DFT results

compound & symmetry & method & remark & result \\
\hline
Li6MgF8 & Fm-3m & PBEsol & doubtful & reciprocal of the direction-averaged inverse hole effective mass 3.550 m_0 \\
Sn$_{2}$Ge$_{2}$SSe$_{3}$ & Pm & HSE06@PBE & - & calculated bandgap energy 1.07 eV \\